DFT results

tetragonal Si3C [#115] by PET-MAD-S 1.6 (machine-learned potential) -> volume 14.5 A^3/atom
monoclinic magnesium zinc iodide (MgZnI4) [#10], 2D form, 1 layer by r2SCAN+D3(BJ) -> cleaving energy 0.20 J/m²
tetragonal Fe5Rh2Pd3 intermetallic [#123] by PBE -> D(E) averaged from about 0.4 eV below to about 0.4 eV above E_F 1.020 states/eV per atom, DOS spin polarization near E_F -30.86 %, largest single-site spin moment (m_max) 3.037 μB
trigonal cadmium mercury telluride (CdHgTe2) [#156], (11-20)-oriented surface, 4.6 Å film by PBEsol -> calculated direct band gap 1.927 eV
tetragonal Cu2ScN2I [#119], (100)-oriented surface, 6.1 Å film by PBE -> WF 5.33 eV
In4Te2SeS [Cm] by PET-MAD-S 1.6+D3(BJ) (machine-learned potential) -> bulk modulus 28 GPa
trigonal gallium aluminum phosphide (Ga2AlP3) [#156], neutral aluminum antisite on the gallium site (site 1 of 2), 54-atom cell, from the pure elements by PBE -> energy of formation -0.41 eV
Pb8SeS3Te4 [R-3m] by r2SCAN+rVV10 (remark: doubtful: it includes the strain energy of another functional's geometry) -> enthalpy of formation -0.59 eV atom⁻¹
AuNiSn [I4/mmm], (001) surface, 6.3 Å film by r2SCAN -> WF 4.56 eV
MoSSe [P3m1], sheet, 4 layers by PBE+D3(BJ) (remark: doubtful) -> E_vac − E_CBM 5.82 eV
cubic Ga4PN3 [#215], neutral nitrogen antisite on the phosphorus site, 64-atom cell by r2SCAN+D3(BJ) -> calculated maximum gap around the Fermi energy 0.318 eV, calculated ε(lowest unoccupied) − ε(highest occupied) 0.318 eV
Bi2ScSbSe2Te4 [Pm], sheet, 1 layer by PBE+D3(BJ) -> enthalpy of formation -0.41 eV atom⁻¹
α-Pt2Si, neutral platinum antisite on the silicon site, 24-atom cell by PBE -> average outward relaxation of the first-neighbor shell around the defect 0.122 Å, maximum change in position of a host atom 0.143 Å
Ta2CrSi6 [C222], (001) surface, 19.4 Å film by r2SCAN+rVV10 (remark: doubtful: it includes the strain energy of another functional's geometry) -> specific surface energy 2.55 J/m²
Si-I, (110)-oriented surface, 3.8 Å film, hydrogen-capped by PBEsol -> E_vac − E_CBM 3.04 eV
cubic CdS [#216] by LDA -> calculated electronic band gap 0.79 eV [lab value: band gap 2.42 eV (sphalerite, 298 K)]
tetragonal Ca3BN3 [#123] by HSE06@PBE -> calculated direct band gap 1.603 eV
GeBi2Te4, bromine atom occupying a tellurium lattice site (3-fold site) in a sheet, 1 in 16 by PBE (remark: doubtful) -> WF 4.07 eV
hexagonal lithium chloride (LiCl) [#186] by PBE+D3(BJ) (remark: doubtful: it includes the strain energy of another functional's geometry) -> enthalpy of formation -1.97 eV atom⁻¹ [lab value: LiCl (Fm-3m): formation enthalpy -408.6 kJ/mol, or -2.117 eV/atom (298 K)]
rhombohedral potassium rubidium tin oxide (KRbSn2O3) [#166] by r2SCAN -> volume 22.4 A^3/atom
wilkmanite (Ni3Se4) [C2/m] by PBE -> enthalpy of formation -0.28 eV atom⁻¹
monoclinic cobalt selenide (Co3Se4) [#12], (001)-oriented surface, 5.4 Å film by PBE -> D(E) averaged from about 0.2 eV below to about 0.2 eV above E_F 0.860 states/eV per atom, DOS spin polarization near E_F 0.44 %, largest single-site spin moment (m_max) 0.736 μB
tetragonal Cu2Al3 intermetallic [#139] by r2SCAN -> lattice parameter a 2.737 Å, c-axis length 18.36 Å
tetragonal gold iodide (AuI) [#138], 2D form, 1 layer by LDA -> IP 4.97 eV